DFT results

At the DFT-r2SCAN level, CoCu<sub>4</sub>In<sub>7</sub> [No. 35] shows a calculated electronic band gap of 0.00 eV.
According to DFT-HSE06, ordered Mg<sub>0.5</sub>Hg<sub>0.5</sub>Te [No. 38] has a density of 5.773 g/cc, a mean NN distance of 2.809 Å, a lattice parameter a of 9.208 Å, a lattice constant b of 9.209 Å and a lattice parameter c of 13.03 Å.